Calculated properties

According to PET-MAD-S 1.6 (machine-learned potential), hexagonal InZnY (P6_3/mmc) has a bulk modulus of 66 GPa. At the CHGNet 0.3.0 (machine-learned potential) level, tetragonal Fe2Ba2OSe2H2 (I4/mmm) shows a bulk modulus of 50 GPa. At the MACE-MPA-0 (machine-learned potential) level, MgZn5Te6 (P3m1) shows a bulk modulus of 44 GPa. At the r2SCAN meta-GGA level, MgGeN2 (Cm) shows a bulk modulus of 162 GPa. At the r2SCAN meta-GGA level, tetragonal RbIF (I4/mmm) (same cell size and shape as CsIF) shows a bulk modulus of 10 GPa. At the r2SCAN meta-GGA level, orthorhombic Ag3Au (Pmm2) shows a bulk modulus of 114 GPa. According to PET-MAD-S 1.6+D3(BJ) (machine-learned potential), monoclinic ordered BCl0.5Br2.5 (Pm) has a bulk modulus of 8 GPa. At the HSE06 hybrid DFT level, cubic CsAsCl6 (F-43m) (same cell size and shape as CsVCl6) shows a bulk modulus of 5 GPa.